Ca$_{4}$Al$_{6}$S$_{13}$ (space group I-43m, cubic) by r2SCAN => calculated VBM–CBM gap 3.91 eV
RbScF$_{4}$ (space group Pmmn, orthorhombic) by r2SCAN => calculated VBM–CBM gap 6.76 eV
K$_{2}$SbH (space group P3$_{1}$, trigonal) by HSE06 => calculated VBM–CBM gap 2.00 eV
Ag$_{2}$MgSnS$_{4}$ (space group I-4, tetragonal) by r²SCAN+rVV10 => calculated VBM–CBM gap 1.23 eV
BaSi4O9 (space group Ama2) by HSE06 => calculated VBM–CBM gap 6.62 eV
Be18Zr19Te18 (space group Pmm2) by HSE06 => calculated VBM–CBM gap 0.00 eV
ordered ZnSn$_{0.5}$Ge$_{0.5}$N$_{2}$ (space group Pmn2$_{1}$, orthorhombic) by HSE06 => calculated VBM–CBM gap 1.97 eV
LiMnPd14S16 (space group Cm) by r2SCAN => calculated VBM–CBM gap 0.24 eV